MACE-MPA-0 (machine-learned potential) gives BaCa₂SrTaNbO₉ (P3m1, trigonal) an E_f of -3.00 eV/atom.